Relaxed structures from a DFT study of interstitial Ni at the P core of the 90° Shockley partial in GaP (F-43m)

They can include metastable forms and reference structures, such as a clean host or a free molecule. Learned potentials proposed many of the starting structures, and made any amorphous part.

The defect in the dipole's cell (Ga288NiP288), relaxed in r2SCAN:
577
Lattice="18.8726 -18.9398 0.0166 21.1277 18.9398 -0.0294 0 0 15.4207" pbc="T T T"
Ga 21.849 -15.375 0.011
P 21.751 -13.012 0.008
Ga 17.303 -12.224 0.009
P 10.555 -9.872 0.014
P 17.275 -9.86 0.008
P 23.926 -9.834 0.003
Ga 19.508 -9.072 0.007
P 19.545 -6.709 0.009
P 26.168 -6.708 0.006
Ga 28.385 -5.954 0.024
Ga 8.268 -5.875 0.013
Ga 15.101 -5.905 0.001
Ga 21.773 -5.915 0.007
P 34.862 -3.668 0
P 21.892 -3.552 0.007
P 28.463 -3.584 0.034
P 8.181 -3.515 0.012
Ga 3.664 -2.751 0.011
Ga 17.498 -2.759 0.003
Ga 24.118 -2.753 0.003
P 17.829 -0.41 0.004
Ga 1.065 0.401 0.013
Ga 7.597 0.393 0.048
P 27.044 2.748 -0.003
P 34.07 2.69 0.007
P 20.33 2.758 0
P 13.812 2.886 -0.006
Ga 16.003 3.604 0.002
Ga 22.567 3.564 -0.001
Ga 36.302 3.559 -0.016
P 16.074 5.946 0.006
P 22.679 5.925 0
P 29.411 5.859 0.023
Ga 18.279 6.717 -0.001
Ga 24.915 6.713 0.004
Ga 31.663 6.67 -0.006
P 11.67 9.053 -0.011
P 18.3 9.07 0.002
P 24.954 9.077 -0.003
Ga 13.88 9.809 0.023
Ga 20.508 9.866 -0.007
Ga 27.19 9.87 0.005
P 20.471 12.227 -0.012
P 27.168 12.238 -0.009
Ga 16.064 12.926 -0.004
Ga 22.685 13.022 -0.014
P 22.576 15.382 -0.024
Ga 18.15 16.138 -0.015
P 3.309 -0.397 0.065
Ga 29.35 3.466 0.087
P 13.861 12.157 0.062
Ga 30.69 -2.905 0.225
Ga 13.388 0.586 0.234
P 31.337 -0.627 0.816
Ga 11.163 0.585 1.295
P 33.395 -0.636 1.688
P 11.775 -3.43 1.788
P 10.552 2.83 1.826
P 16.326 -16.172 1.933
Ga 18.545 -15.367 1.937
P 18.429 -13.01 1.934
P 25.042 -12.979 1.914
Ga 13.91 -12.256 1.937
Ga 20.649 -12.222 1.934
P 13.908 -9.87 1.931
P 20.616 -9.861 1.932
P 27.22 -9.857 1.917
Ga 16.155 -9.071 1.937
Ga 22.83 -9.066 1.933
Ga 29.442 -9.141 1.93
Ga 9.44 -9.03 1.946
P 29.438 -6.805 1.938
P 16.196 -6.699 1.942
P 22.862 -6.708 1.932
P 9.453 -6.633 1.935
Ga 18.444 -5.916 1.938
Ga 25.079 -5.932 1.931
Ga 11.713 -5.816 1.872
P 18.569 -3.551 1.944
P 25.171 -3.569 1.928
P 4.831 -3.525 1.946
Ga 33.786 -2.958 1.947
Ga 20.815 -2.75 1.934
Ga 27.384 -2.809 1.944
Ga 14.126 -2.7 1.905
P 21.108 -0.394 1.93
P 27.684 -0.448 1.876
Ga 23.351 0.417 1.903
Ga 37.808 0.415 1.915
P 4.073 2.766 1.921
P 17.039 2.756 1.929
P 23.672 2.768 1.928
Ga 32.828 3.43 1.928
Ga 25.945 3.548 1.943
Ga 6.243 3.613 1.889
Ga 19.251 3.554 1.931
Ga 12.714 3.669 1.899
P 32.788 5.833 1.915
P 19.359 5.915 1.928
P 26.039 5.916 1.933
P 12.763 5.997 1.925
Ga 8.369 6.743 1.875
Ga 14.979 6.711 1.933
Ga 21.576 6.718 1.928
P 14.988 9.054 1.946
P 21.615 9.081 1.924
P 28.333 9.07 1.932
Ga 17.193 9.834 1.932
Ga 23.839 9.879 1.924
P 17.162 12.186 1.933
P 23.815 12.244 1.917
Ga 19.358 12.995 1.921
Ga 26.045 13.051 1.92
P 19.255 15.353 1.911
Ga 21.444 16.167 1.906
P 21.145 18.53 1.915
Ga 31.639 -6.073 2.038
Ga 7.064 -2.681 1.978
P 14.635 -0.385 1.979
Ga 4.457 0.41 1.978
Ga 16.831 0.393 1.956
P 30.473 2.658 2.043
Ga 28.299 6.679 1.959
P 6.741 -0.326 2.099
P 31.614 -3.737 2.17
Ga 29.846 0.372 2.355
P 11.317 -0.35 3.521
Ga 34.352 0.385 3.717
P 12.816 -6.633 3.833
Ga 10.76 -2.643 3.768
P 24.39 -0.403 3.836
P 36.636 -0.418 3.764
Ga 1.097 0.408 3.849
Ga 26.604 0.384 3.769
P 34.056 2.732 3.827
P 13.74 2.763 3.815
P 7.281 2.89 3.839
Ga 36.304 3.554 3.822
Ga 9.479 3.658 3.771
P 9.466 5.998 3.797
Ga 31.675 6.679 3.85
P 24.974 9.101 3.849
P 20.466 12.213 3.848
P 27.223 12.297 3.842
Ga 22.677 13.013 3.843
P 22.565 15.372 3.835
Ga 18.147 16.163 3.828
P 19.653 -16.173 3.864
Ga 21.859 -15.374 3.868
P 15.07 -13.023 3.859
P 21.747 -13.018 3.862
Ga 17.306 -12.227 3.86
Ga 23.952 -12.226 3.856
P 10.559 -9.865 3.869
P 17.281 -9.863 3.86
P 23.911 -9.873 3.858
Ga 19.512 -9.075 3.86
Ga 26.119 -9.11 3.85
Ga 12.794 -9.025 3.852
P 26.121 -6.769 3.858
P 19.552 -6.712 3.86
Ga 28.341 -6.088 3.863
Ga 15.083 -5.874 3.867
Ga 21.777 -5.915 3.858
Ga 8.342 -5.769 3.869
P 28.334 -3.766 3.853
P 21.897 -3.554 3.857
P 34.87 -3.643 3.887
P 15.18 -3.505 3.877
P 8.363 -3.357 3.873
Ga 3.646 -2.761 3.865
Ga 24.121 -2.761 3.853
Ga 17.47 -2.741 3.87
P 3.317 -0.402 3.866
P 17.814 -0.392 3.924
Ga 13.526 0.385 3.889
Ga 20.061 0.405 3.885
P 27.064 2.722 3.875
P 20.337 2.762 3.859
Ga 15.948 3.54 3.85
Ga 22.573 3.568 3.855
P 16.045 5.9 3.858
P 22.688 5.932 3.853
P 29.421 5.863 3.907
Ga 11.672 6.743 3.851
Ga 18.256 6.688 3.855
Ga 24.925 6.73 3.855
P 18.289 9.045 3.856
P 11.667 9.078 3.858
Ga 13.891 9.791 3.884
Ga 20.497 9.853 3.852
Ga 27.216 9.91 3.851
P 13.882 12.125 3.922
Ga 16.064 12.942 3.868
Ga 29.39 3.474 3.967
Ga 30.454 -2.928 4.084
Ga 7.733 0.584 4.098
P 29.881 -0.617 4.618
Ga 9.951 0.578 5.164
P 27.819 -0.596 5.532
P 33.458 -0.469 5.668
Ga 37.751 0.401 5.705
P 10.52 2.825 5.682
Ga 8.373 6.735 5.74
P 21.136 18.542 5.736
P 16.306 -16.178 5.782
Ga 18.533 -15.378 5.79
P 18.422 -13.017 5.791
P 25.041 -12.978 5.797
Ga 13.949 -12.212 5.786
Ga 20.643 -12.229 5.791
P 20.609 -9.867 5.79
P 27.222 -9.859 5.779
P 13.929 -9.84 5.776
Ga 16.172 -9.059 5.786
Ga 22.824 -9.075 5.784
Ga 29.438 -9.119 5.804
Ga 9.44 -9.026 5.795
P 29.435 -6.78 5.812
P 16.212 -6.694 5.782
P 22.851 -6.718 5.788
P 9.453 -6.632 5.795
Ga 25.067 -5.957 5.787
Ga 18.456 -5.913 5.787
Ga 11.71 -5.817 5.779
P 4.81 -3.551 5.784
P 18.586 -3.553 5.784
P 25.141 -3.602 5.788
P 11.763 -3.427 5.778
Ga 27.352 -2.906 5.765
Ga 20.831 -2.752 5.787
Ga 33.746 -2.838 5.781
Ga 7.028 -2.696 5.783
Ga 14.084 -2.678 5.826
P 21.153 -0.399 5.795
Ga 4.305 0.402 5.824
Ga 16.671 0.402 5.842
Ga 23.382 0.421 5.779
P 4.067 2.769 5.784
P 17.015 2.755 5.786
P 23.674 2.774 5.783
Ga 19.239 3.546 5.781
Ga 32.923 3.544 5.79
Ga 6.246 3.614 5.789
Ga 12.722 3.575 5.751
Ga 25.937 3.558 5.776
P 12.751 5.931 5.766
P 19.353 5.91 5.783
P 26.038 5.925 5.782
P 32.844 5.912 5.773
Ga 14.963 6.684 5.789
Ga 21.572 6.711 5.779
Ga 28.289 6.714 5.804
P 14.985 9.03 5.806
P 21.612 9.073 5.779
P 28.328 9.092 5.784
Ga 17.191 9.817 5.784
Ga 23.835 9.87 5.776
P 17.168 12.168 5.784
P 23.808 12.232 5.77
Ga 19.356 13.002 5.772
Ga 26.035 13.032 5.765
P 19.251 15.366 5.759
Ga 21.443 16.177 5.76
Ga 31.644 -6.056 5.855
P 31.619 -3.714 5.925
P 6.49 -0.381 5.858
P 14.38 -0.326 5.947
P 30.687 2.706 5.895
Ga 31.317 0.41 6.159
P 9.8 -0.373 7.372
Ga 10.407 -2.666 7.617
P 24.545 -0.401 7.644
Ga 26.85 0.394 7.616
Ga 34.549 0.369 7.563
Ga 9.494 3.629 7.626
P 19.642 -16.174 7.721
Ga 21.848 -15.375 7.724
P 15.074 -13.012 7.717
P 21.75 -13.012 7.719
Ga 17.308 -12.219 7.72
Ga 23.947 -12.186 7.713
P 10.561 -9.853 7.725
P 17.28 -9.854 7.718
P 23.923 -9.836 7.714
Ga 19.512 -9.068 7.718
Ga 26.14 -9.068 7.706
Ga 12.805 -9.047 7.708
P 12.846 -6.671 7.687
P 19.551 -6.704 7.719
P 26.163 -6.713 7.716
Ga 28.38 -5.96 7.735
Ga 8.27 -5.874 7.725
Ga 15.106 -5.899 7.712
Ga 21.779 -5.912 7.718
P 34.849 -3.655 7.692
P 28.443 -3.592 7.73
P 8.182 -3.514 7.724
P 15.232 -3.54 7.709
P 21.905 -3.546 7.717
Ga 3.666 -2.751 7.723
Ga 17.501 -2.756 7.716
Ga 24.136 -2.75 7.713
P 17.832 -0.407 7.715
P 36.754 -0.424 7.657
Ga 1.065 0.402 7.727
Ga 20.061 0.404 7.701
P 27.105 2.745 7.673
P 34.082 2.712 7.7
P 7.334 2.778 7.695
P 20.329 2.76 7.709
P 13.81 2.886 7.705
Ga 16 3.605 7.715
Ga 22.565 3.567 7.704
Ga 36.308 3.565 7.693
P 16.073 5.947 7.719
P 22.678 5.927 7.708
P 29.425 5.885 7.72
P 9.462 5.971 7.663
Ga 11.672 6.712 7.691
Ga 18.277 6.718 7.712
Ga 24.915 6.715 7.707
Ga 31.676 6.696 7.699
P 11.668 9.052 7.704
P 18.301 9.069 7.715
P 24.955 9.08 7.706
Ga 13.882 9.798 7.731
Ga 20.507 9.868 7.706
Ga 27.19 9.876 7.712
P 20.473 12.227 7.701
P 27.168 12.242 7.7
Ga 16.057 12.935 7.7
Ga 22.686 13.024 7.698
P 22.578 15.383 7.689
Ga 18.137 16.147 7.685
P 3.309 -0.397 7.779
Ga 7.599 0.394 7.76
Ga 29.406 3.502 7.756
P 13.863 12.142 7.764
Ga 30.668 -2.913 7.903
Ga 13.386 0.587 7.947
P 31.296 -0.616 8.345
Ga 11.163 0.585 9.008
P 33.331 -0.614 9.327
P 11.776 -3.429 9.5
P 10.551 2.831 9.538
P 16.321 -16.172 9.642
Ga 18.541 -15.368 9.649
P 18.428 -13.011 9.646
P 25.042 -12.978 9.626
Ga 13.914 -12.25 9.645
Ga 20.648 -12.221 9.646
P 13.912 -9.865 9.642
P 20.617 -9.86 9.644
P 27.218 -9.855 9.63
Ga 16.158 -9.068 9.648
Ga 22.832 -9.063 9.644
Ga 29.438 -9.134 9.644
P 22.866 -6.704 9.644
P 9.455 -6.631 9.648
Ga 18.448 -5.913 9.648
Ga 25.083 -5.924 9.642
Ga 11.714 -5.815 9.584
P 25.186 -3.56 9.641
Ga 33.763 -2.934 9.628
Ga 14.127 -2.699 9.616
Ga 20.827 -2.748 9.643
P 21.141 -0.393 9.623
P 27.735 -0.433 9.608
Ga 23.403 0.41 9.576
Ga 37.771 0.41 9.598
P 4.073 2.766 9.632
P 17.039 2.757 9.64
P 23.684 2.765 9.619
Ga 32.83 3.445 9.615
Ga 25.956 3.539 9.617
Ga 6.243 3.614 9.601
Ga 19.252 3.555 9.64
Ga 12.714 3.67 9.611
P 32.794 5.844 9.619
P 19.36 5.915 9.639
P 26.045 5.911 9.626
P 12.763 5.998 9.638
Ga 8.369 6.744 9.587
Ga 14.979 6.713 9.646
Ga 21.577 6.718 9.637
P 21.615 9.081 9.635
P 28.332 9.079 9.638
Ga 17.191 9.838 9.641
Ga 23.84 9.878 9.633
P 17.157 12.192 9.637
P 23.816 12.243 9.628
Ga 19.353 12.999 9.628
Ga 26.045 13.05 9.632
P 19.245 15.359 9.613
Ga 21.436 16.17 9.612
P 21.119 18.531 9.614
Ga 9.442 -9.027 9.659
P 29.431 -6.796 9.655
P 16.2 -6.696 9.652
Ga 31.639 -6.082 9.731
P 4.832 -3.525 9.658
P 18.578 -3.549 9.654
Ga 27.403 -2.795 9.656
Ga 7.065 -2.681 9.69
P 14.636 -0.384 9.69
Ga 4.457 0.41 9.69
Ga 16.831 0.394 9.665
P 30.484 2.699 9.717
Ga 28.298 6.693 9.651
P 14.987 9.056 9.661
P 31.61 -3.754 9.837
P 6.742 -0.326 9.81
Ga 29.934 0.403 9.921
P 11.317 -0.35 11.233
Ga 34.32 0.377 11.395
P 12.816 -6.637 11.544
Ga 10.76 -2.643 11.48
P 24.394 -0.397 11.535
P 36.617 -0.418 11.462
Ga 1.083 0.406 11.549
Ga 26.615 0.398 11.5
P 34.034 2.718 11.524
P 13.742 2.763 11.526
P 7.282 2.891 11.549
Ga 36.292 3.545 11.533
Ga 9.479 3.66 11.482
P 9.467 6 11.508
P 22.56 15.372 11.542
Ga 18.137 16.164 11.53
P 19.651 -16.173 11.574
Ga 21.858 -15.374 11.579
P 15.061 -13.032 11.569
P 21.748 -13.017 11.573
Ga 17.3 -12.232 11.572
Ga 23.952 -12.223 11.567
P 10.559 -9.874 11.581
P 17.278 -9.867 11.571
P 23.913 -9.869 11.569
Ga 19.51 -9.076 11.571
Ga 26.121 -9.1 11.563
Ga 12.792 -9.03 11.563
P 26.124 -6.757 11.572
P 19.553 -6.713 11.571
Ga 28.338 -6.053 11.58
Ga 15.083 -5.876 11.577
Ga 21.779 -5.913 11.57
Ga 8.342 -5.77 11.581
P 28.344 -3.725 11.581
P 21.907 -3.552 11.568
P 34.855 -3.631 11.575
P 15.182 -3.506 11.586
P 8.363 -3.358 11.585
Ga 3.642 -2.761 11.574
Ga 24.134 -2.755 11.568
Ga 17.473 -2.742 11.577
P 3.308 -0.402 11.572
P 17.823 -0.394 11.626
Ga 13.527 0.385 11.599
Ga 20.075 0.402 11.578
P 27.042 2.742 11.568
P 20.343 2.759 11.563
Ga 15.949 3.541 11.562
Ga 29.354 3.501 11.625
Ga 22.581 3.561 11.554
P 16.045 5.902 11.571
P 22.692 5.927 11.558
P 29.408 5.882 11.603
Ga 11.672 6.747 11.562
Ga 18.257 6.69 11.565
Ga 24.93 6.722 11.556
Ga 31.671 6.667 11.558
P 18.288 9.048 11.564
P 11.666 9.083 11.569
P 24.976 9.095 11.556
Ga 13.888 9.802 11.596
Ga 20.497 9.854 11.562
Ga 27.216 9.907 11.563
P 13.873 12.139 11.632
P 20.463 12.215 11.555
P 27.223 12.294 11.554
Ga 16.056 12.951 11.569
Ga 22.675 13.013 11.552
Ga 30.487 -2.927 11.743
Ga 7.734 0.585 11.809
P 30.424 -0.592 11.987
Ga 9.951 0.579 12.875
Ni 29.396 0.732 13.292
P 27.664 -0.506 13.39
P 33.631 -0.485 13.447
Ga 37.744 0.398 13.41
P 10.521 2.825 13.392
P 21.131 18.541 13.442
P 16.298 -16.182 13.492
Ga 18.528 -15.381 13.499
P 18.42 -13.02 13.501
P 25.042 -12.975 13.507
Ga 13.925 -12.244 13.497
Ga 20.642 -12.228 13.501
P 13.915 -9.864 13.487
P 20.611 -9.866 13.501
P 27.225 -9.853 13.489
Ga 16.161 -9.072 13.496
Ga 22.826 -9.068 13.495
Ga 29.439 -9.108 13.513
Ga 9.44 -9.033 13.507
P 29.438 -6.767 13.52
P 16.205 -6.705 13.492
P 22.857 -6.71 13.5
P 9.452 -6.638 13.506
Ga 18.451 -5.919 13.496
Ga 25.074 -5.936 13.501
Ga 11.71 -5.82 13.49
P 4.808 -3.552 13.493
P 18.582 -3.558 13.493
P 25.169 -3.577 13.507
P 11.763 -3.429 13.489
Ga 33.772 -2.864 13.505
Ga 20.827 -2.755 13.493
Ga 27.388 -2.844 13.506
Ga 7.026 -2.696 13.492
Ga 14.085 -2.68 13.535
P 21.142 -0.402 13.498
Ga 4.301 0.402 13.529
Ga 16.678 0.401 13.547
Ga 23.367 0.42 13.478
P 4.068 2.77 13.493
P 17.02 2.754 13.495
P 23.668 2.772 13.491
Ga 19.246 3.543 13.488
Ga 32.889 3.463 13.497
Ga 6.247 3.616 13.498
Ga 12.723 3.576 13.46
Ga 25.927 3.564 13.488
P 12.752 5.932 13.475
P 19.356 5.908 13.491
P 26.032 5.927 13.494
P 32.812 5.852 13.486
Ga 8.375 6.739 13.45
Ga 14.963 6.69 13.5
Ga 21.576 6.707 13.486
Ga 28.284 6.704 13.519
P 14.983 9.038 13.517
P 21.612 9.07 13.487
P 28.327 9.085 13.498
Ga 17.189 9.822 13.492
Ga 23.837 9.865 13.484
P 17.163 12.174 13.487
P 23.807 12.228 13.478
Ga 19.353 13.003 13.48
Ga 26.034 13.03 13.476
P 19.244 15.367 13.465
Ga 21.438 16.177 13.467
Ga 31.645 -6.03 13.573
P 31.619 -3.682 13.637
P 6.487 -0.382 13.565
P 30.565 2.668 13.587
P 14.384 -0.327 13.655
Ga 31.526 0.25 14.01
P 9.798 -0.373 15.081
Ga 10.406 -2.666 15.326
Ga 9.495 3.629 15.335
P 19.643 -16.175 15.429
P 15.066 -13.02 15.429
Ga 23.948 -12.185 15.422
Ga 12.798 -9.059 15.417
Ga 26.142 -9.064 15.415
P 12.842 -6.68 15.397
P 15.229 -3.544 15.418
P 24.44 -0.397 15.396
P 36.816 -0.429 15.399
Ga 20.057 0.403 15.411
Ga 26.7 0.406 15.36
Ga 34.632 0.367 15.362
P 7.334 2.778 15.404
P 9.463 5.971 15.372
Ga 11.674 6.713 15.399
